Computed values

Within r2SCAN, Mn5As4 (manganese arsenide) (space group Cmc21) is found to have a Fermi-level density of states of 0.35 per eV per atom.
LaAg8Al4 (space group I4/mmm) was studied in r2SCAN, where its first-neighbor distance r(Al–Al) equals 2.68 Å, its nearest-neighbour bond length d(Ag–Al) equals 2.71 Å and its nearest-neighbour bond length d(La–Ag) equals 3.24 Å.
Li4Bi2O5 (lithium bismuth oxide) (space group P-1) was studied in r2SCAN, where its electron effective mass m* equals 1.50 m_e.
Within r2SCAN, K4V(CN)6 (space group P21/c) is found to have an average Bader charge of K of 0.88 e, an average Bader charge of V of 1.62 e, an average Bader charge of C of 0.67 e and an average Bader charge of N of -1.53 e.
τ-Ta2Ni21B6 was studied in r2SCAN, where its nearest-neighbour bond length d(Ni–B) equals 2.05 Å, its first-neighbor distance r(Ni–Ni) equals 2.35 Å and its nearest-neighbour bond length d(Ta–Ni) equals 2.42 Å.
Sc2Zr3Si4 (space group P21/c) was studied in r2SCAN, where its first-neighbor distance r(Si–Si) equals 2.46 Å, its nearest-neighbour bond length d(Zr–Si) equals 2.67 Å and its nearest-neighbour bond length d(Sc–Si) equals 2.80 Å.
Within r2SCAN, MgIr6Ga5 (space group Cmmm) is found to have an average volume per atom of 13.9 Å³/atom.
FrIrO3 (francium iridium oxide) (space group P63/mmc) was studied in HSE06, where its calculated electronic band gap equals 0.00 eV.
Within r2SCAN, BaRh2P2 (barium rhodium phosphide) (space group C2/c) is found to have a shear elastic modulus of 42.5 GPa, an E of 114 GPa, a lateral contraction ratio ν of 0.34, a ρ of 6.76 g/cc, an incompressibility K of 118 GPa and a universal elastic anisotropy index of 0.58.
Within r2SCAN, intermetallic Ca2LaAl9 (space group R-3m) is found to have an elastic stiffness C11 of 123 GPa, an elastic stiffness C12 of 40.1 GPa, an elastic stiffness C13 of 37.9 GPa, an elastic stiffness C33 of 137 GPa, an elastic stiffness C44 of 40.8 GPa and an elastic stiffness C14 of -7.8 GPa.
Cs2SeI4 (space group I4/mmm) was studied in r²SCAN+rVV10, where its bulk modulus divided by modulus of rigidity equals 1.70, its v_l equals 2.06 km s⁻¹, its sound velocity v_T (shear mode) equals 1.18 km s⁻¹, its Debye-averaged speed of sound equals 1.31 km s⁻¹, its T_D equals 106 K and its κ_min equals 0.18 W/(m K).
Within r2SCAN, LaMg14Al (space group Amm2) is found to have a ρλ along the worst axis of 30.3 ×10⁻¹⁶ Ω m².
CoGa2Se4 (space group I-4) was studied in r2SCAN, where its separation of the two highest valence bands in the VBM spin channel equals 0.10 eV.
HoAsO4 (space group I41/amd) was studied in r²SCAN shifted to the HSE06 gap, where its n_o(589 nm) equals 1.78 and its refractive index n_c at 589 nm equals 1.88.
Within r2SCAN, intermetallic TaNi9Ga2 (space group P4/mmm) is found to have a Fermi-level density of states of 0.48 per eV per atom.
Te2O3F2 (space group P-1) was studied in r²SCAN+rVV10, where its average Bader charge of Te equals 2.56 e, its average Bader charge of O equals -1.21 e and its average Bader charge of F equals -0.74 e.